wurtzite AlN (P63mc), Li on Al's site next to Si on Al's site, charge -1, C1 symmetry | r²SCAN | shortest Si–N bond length at the defect: 1.707 angstrom | total spin moment m_spin: 0 Bohr magnetons